AgZn2F6 (P21/c) by DFT (r2SCAN) => density 5.19 g/cm³, cohesive energy 3.37 eV/atom
In2MoO3 (indium molybdenum oxide) (P1) by DFT (r2SCAN) => density 6.75 g/cm³, energy above competing phases 49 meV/atom, cohesive energy 4.68 eV/atom, states at Fermi level 0.20 per eV per atom
InRbGeCl6 (P21/c) by DFT (r2SCAN) => density 2.97 g/cm³, energy above competing phases 17 meV/atom, cohesive energy 3.09 eV/atom
Bi2RuO5 (bismuth ruthenium oxide) (Pnma) by r²SCAN+rVV10 => density 8.13 g/cm³, energy above competing phases 149 meV/atom, cohesive energy 4.41 eV/atom